ZrO<sub>2</sub> (Pca2₁) doped with Ce at 12.5% of the cation sublattice (film orientation (001), 0% biaxial strain, single quasi-random Zr<sub>28</sub>Ce<sub>4</sub>O<sub>64</sub> supercell, lowest unconstrained path located for switching 32 formula units) was studied in PBEsol (remark: not checked against measurements), where its switching barrier E<sub>b</sub> equals 20.7 meV per formula unit.

The complex formed by an yttrium dopant on a hafnium site and an yttrium dopant on a hafnium site (YHf–YHf) in ferroelectric orthorhombic hafnium(IV) oxide (lowest formation energy configuration for each q) was studied in r2SCAN (remark: not checked against measurements), where its V<sub>rel</sub> (q = 0) equals 18.6 Å3, its slope of the defect formation energy versus biaxial strain in the (001) plane (tensile positive) for charge state 0 equals -322 meV/% and its strain coefficient of the formation energy for uniaxial stress along [100], tension positive, charge state q = 0 equals -57 meV/%.

An O atom (in a molecule with no bond to the surface; bonded to H and C; accepting 2 H bonds from O, donating an H bond to O) of intact adsorbed tBuOH on SiO<sub>2</sub>(101) (α-cristobalite, single SiOH: 4.9 nm⁻²) (areal coverage of 0.61 per square nanometer) was studied in r2SCAN ΔSCF on r2SCAN+rVV10 geometries (remark: its lab check passed, but had no case like this), where its E<sub>B</sub>(O 1s) (adsorbate-free surface E<sub>vac</sub> = 0, calibrated to one experimental line) equals 538.44 eV, its ΔBE(O 1s) vs. the substrate peak equals 0.47 eV, its initial-state part of BE(O 1s) − BE(substrate O 1s) equals 0.44 eV and its final-state term of ΔE<sub>B</sub>(O 1s) relative to the substrate peak equals 0.03 eV.

Fe migration by the vacancy mechanism in Mo2C [Pbcn] (on Mo's site, paired with a vacancy of Mo, axes a < c < b) was studied in RPBE on r2SCAN geometries, where its magnetic moment of Fe in the lowest-energy state equals 1.93 μ_B.

the reaction Al(CH3CH(CH2)CH3)3* → Al(CH3CH(CH2)CH3)2* + CH3CH(CH2)CH3* on Al-terminated RuAl(100) precovered with 1.9 acac per nm² (1.61 nm² cell, acac: acetylacetonate) was studied in rev-vdW-DF2 (remark: this method missed its lab check on clean surfaces' barriers; the barrier may be too high, as the path starts above the reactants' lowest state; the clean surface was searched harder than the layer; only an estimate, as no saddle converged; it binds differently on the clean surface), where its change in apparent activation energy relative to the clean surface, both measured from the gas phase equals 0.13 eV.

Substitutional Fe on the Si site at the C core of the Lomer edge dislocation in carborundum [F-43m] (Burgers vector 1/2⟨110⟩, line along ⟨110⟩, glide plane (001), core structure: 5/7 ring, one defect per 12.3 Å of line) was studied in r2SCAN (remark: the crystal between the cell's cores is strongly sheared), where its Fe nearest-neighbour distance at the dislocation core (q = -1) equals 2.07 angstrom, its Loewdin partial charge of the iron atom at the dislocation core, for overall defect charge -1 equals 1.39 e, its Hirshfeld moment on the Fe atom at the dislocation core (q = -1) equals 3.83 μ_B, its distance r from the core center, most stable site, charge state -1 equals 3.1 angstrom and its excess Voronoi volume of its most stable site in the clean dislocation core, for charge state -1 equals 19.8 %.

the gas-phase oxidative addition of PH<sub>3</sub> to RhCl(CO) to form RhH(PH<sub>2</sub>)Cl(CO) was studied in ωB97M-V//ωB97X-D3(BJ) (remark: this method missed its lab check on activation energies), where its enthalpy of activation at 298 K (singlet pathway, from separated reactants) equals -63.9 kJ mol⁻¹.

SiH3N(CH3)2 adsorbed on Ni-terminated δ-Ni2Si(100) (axes b < a < c) precovered with 22.9 Ni per nm² (A = 1.05 nm²) was studied in r2SCAN+rVV10//rev-vdW-DF2 (remark: the same calculation in rev-vdW-DF2 missed its lab check on clean surfaces; may include the slab's own magnetism; a pose with a barely broken bond is lower; an adsorbed state may be short-lived; it may split as it lands; the clean surface was searched harder than the layer), where its change in adsorption energy relative to the clean surface (positive = weaker binding) equals 0.37 eV.

β-Si3N4(0001) with 6.0 OH and 6.0 NH per nm², after adsorbing 2.7 HF per nm² (1.50 nm² cell) was studied in r2SCAN+rVV10 (remark: a rebuilt layer, which a real surface needn't reach; from a provisional projection; the starting surface has a lower form), where its F-Si ICOHP (avg.), added F attached to 1 Si equals -8.62 eV and its average F–Si ICOBI of added F atoms coordinated to 1 Si equals 0.63.

Within optB88-vdW//rev-vdW-DF2, the reaction Ru(dmbd)(CO)3* → Ru(CH3C(CH)C(CH2)CH3)(CO)3* + H* on Ru(10-15) (dmbd: 2,3-dimethylbutadiene) (remark: this method puts whole depositions too far uphill) is found to have a ΔE<sub>rxn</sub> (species adsorbed separately) of -0.64 eV.

Within ωB97X-D3(BJ), the gas-phase insertion pathway from SiCl(CH<sub>3</sub>)<sub>3</sub> + SiHCl to CH<sub>3</sub>Si(CH<sub>3</sub>)<sub>2</sub>SiHCl<sub>2</sub> is found to have a change in entropy from reactants to products at 298 K and 1 bar of -159.9 J/(mol K) and a ΔZPE of reaction of 10.4 kJ mol⁻¹.

6L MoS<sub>2</sub> (AbA BcB AbA BcB CaC BcB) (stacking listed bottom to top, anions in uppercase) was studied in rev-vdW-DF2 with spin-orbit coupling (remark: not checked against measurements), where its valence band maximum at the Γ point with respect to the top-surface vacuum level equals -5.504 eV, its layer-projected weight of the valence band maximum (VBM) on layer 1 from the bottom equals 1 %, its layer-projected weight of the valence band maximum (VBM) on layer 2 from the bottom equals 6 %, its layer-projected weight of the valence band maximum (VBM) on layer 3 from the bottom equals 14 %, its layer-projected weight of the valence band maximum (VBM) on layer 4 from the bottom equals 33 % and its layer-projected weight of the valence band maximum (VBM) on layer 5 from the bottom equals 38 %.

a slab model of the orthorhombic Pca21 Hf<sub>0.5</sub>Zr<sub>0.5</sub>O<sub>2</sub> (111) surface (free-standing, 5 cation layers) (polarization along c, alternating Hf/Zr cation planes, 45 Å² surface cell with 4 O added per face in a peroxo configuration) was studied in r2SCAN+rVV10 (remark: not checked against measurements), where its average bond length in cation layer 4 from the positive polar surface equals 2.121 angstrom and its average bond length in cation layer 5 from the positive polar surface equals 2.151 angstrom.

The complex formed by a scandium dopant on a gallium site and a boron dopant on a gallium site (ScGa–BGa) in wurtzite gallium mononitride [P6<sub>3</sub>mc] (charge +1, Cs symmetry, local vibrational mode: the 5th highest of 8, mostly of atoms other than the defect's B, in a phonon gap) was studied in r2SCAN, where its fraction of the mode's kinetic energy on an N atom 1.53 Å from the defect's B (larger fraction of 2 such atoms) equals 0.45 and its proportion of the vibrational mode's kinetic energy carried by an N neighbour 1.53 Å away from the B of the defect (lesser share of 2 such neighbours) equals 0.40.

Within r2SCAN-D4/SMD//B3LYP-D4, Zr–O bond scission in Zr(OH)<sub>3</sub>-OZr(OH)<sub>3</sub>, a molecular model of ZrO<sub>2</sub>, via acidic hydrolysis with H<sub>3</sub>O⁺ in water (3 additional explicit water molecules, 1 M etchant, hydrolysis) (remark: this method missed its lab check; includes the metal's uptake of water; the metal may hold too few waters; forms with a further bridge, which can be much lower, were left out) is found to have a G(reactant complex) − G(separated reactants) at 25 °C of -95.9 kJ mol⁻¹ and a ΔG<sub>TS</sub> relative to the free reactants for Zr–O bond scission at 25 °C of -50.3 kJ mol⁻¹.

An O atom (bonded to 3 Ga at 1.80 to 2.12 Å) in amorphous gallium-zinc oxide (5:1 Ga:Zn) (defect-free quenched configuration #7) was studied in LAK on r2SCAN geometries (remark: such values missed their lab check; a learned potential made the glass), where its ¹⁷O C_Q equals 4.36 MHz.

SiCl<sub>2</sub>* → SiCl* + Cl* on the Si-terminated Mo<sub>5</sub>Si<sub>3</sub>(110) surface was studied in RPBE//rev-vdW-DF2 (remark: not checked against measurements), where its ΔE<sub>rxn</sub> (species adsorbed separately) equals -0.22 eV.

the gas-phase dissociation WCl5(NMe3) → WCl4(NMe3) + Cl was studied in PBE0-D3(BJ)//ωB97X-D3(BJ) (remark: not checked against measurements), where its bond dissociation energy (BDE) at 0 K equals 2.53 eV.

Within rev-vdW-DF2, SiCl<sub>4</sub>* → SiCl<sub>3</sub>* + Cl* on Si-terminated C54-TiSi<sub>2</sub>(111) with 13.2 F/nm² preadsorbed (A = 1.36 nm²) (remark: this method missed its lab check on clean surfaces' barriers; the surface itself rearranges; the layer rearranges into a lower form than its reference; the layer has a lower arrangement that the search missed; the barrier may be too high, as the path starts above the reactants' lowest state; counts from the reactant's rearranged layer; the top may be too high, as its layer is in a higher form than the reactant's; the search may have missed a lower arrangement of the layer; may include a further rebuilding of the surface; the layer is metastable) is found to have an intrinsic activation energy of the surface step, from the adsorbed reactant of 2.81 eV.

Within LC-ωPBE-D3(BJ)/SMD//B3LYP-D4, the Si-Si bond oxidation of SiF<sub>3</sub>-Si(GeH<sub>3</sub>)<sub>3</sub> (SiGe cluster model) by HO<sub>2</sub>⁻ in aqueous solution (3 additional explicit water molecules, 1 M etchant, stepwise oxidation) (remark: this method missed its lab check) is found to have a G(reactant complex) − G(separated reactants) at 25 °C of 20.8 kJ mol⁻¹, a ΔG of the adduct intermediate with respect to the separate reactants at 25 °C of -49.5 kJ mol⁻¹, a ΔG(TS2) vs. separated reactants (Si–O formation, Si–Si and O–O scission, H transfer, 25 °C) of 7.8 kJ mol⁻¹ and a relative Gibbs energy of the post-reaction complex (25 °C, separated reactants as zero) of -568.1 kJ mol⁻¹.

Within rev-vdW-DF2 + harmonic transition-state theory, inward diffusion of Cl at the Cu(111) surface (2.0 Cl atoms/nm², from its most stable site on the surface to that 2.15 to 4.3 Å deep) (remark: not checked against measurements; a whole plane shifted sideways, so it may depend on the slab's size; the saddle leads to a state with a displaced host atom) is found to have a log10 of the rate coefficient in 1/s at 200 °C of -38.8, a log10 of the rate coefficient in 1/s at 300 °C of -29.9 and a log10 of the rate coefficient in 1/s at 400 °C of -23.7.

The (320) face of iridium [Fm-3m] (miscut from (110), without reconstruction) was studied in PBEsol (remark: not checked against measurements), where its work function Φ equals 5.03 eV. Experiment gives Ir (fcc, Fm-3m) a work function of 5.27 eV.

Within DD-r2SCAN, Hg on Ti's site in rutile TiO2 [P42/mnm] (net spin 1 μB at charge +1 and 0 μB at charge 0) (remark: one charge is never the lowest (negative U); depends on the cell's size; such values missed their lab check) is found to have an emission linewidth at 0 K for electron capture by the +1 charge state of 0.51 eV.

An O atom (bonded to 1 In, 2 Ga and 1 Zn; 3.27 Å from the defect) at interstitial H (charge -1; as a hydroxyl; nearest metals Zn at 2.4 Å, Ga at 2.4 Å, Ga at 2.4 Å, Ga at 2.5 Å and Ga at 2.7 Å) in amorphous In-Ga-Zn-O (In:Ga:Zn = 1:4:1) was studied in HSE06 on r2SCAN geometries (remark: such values missed their lab check; a learned potential made the glass; metals trap two of the electrons, and in HSE06 such forms are almost never as stable as charge +1; includes a lasting rearrangement of the glass), where its ¹⁷O C_Q equals -1.88 MHz.